Simulation summary

r²SCAN+rVV10 predicts that lithium yttrium telluride (LiYTe2) (R-3m) has a density of 5.11 g cm⁻³, a signed distance to the hull of all other phases (positive above) of -38 meV per atom and an atomization energy per atom of 4.27 eV atom⁻¹.
VASP (PBEsol, Makov-Payne) gives Al40Ga4In4N48 doped with carbon a depth of the (+/−) level of 0.610 eV and a correlation energy (U) of 0.665 eV.
DFT-PBEsol predicts that BaRh2 (P4332) has an enthalpy of formation of -0.1 eV atom⁻¹.
In the lab, BaS (Fm-3m) shows a smallest direct gap of 3.94 eV (NaCl structure, 2 K, at X). DFT-HSE06 gives rock-salt barium monosulfide (Fm-3m) a calculated minimum direct band gap of 3.28 eV.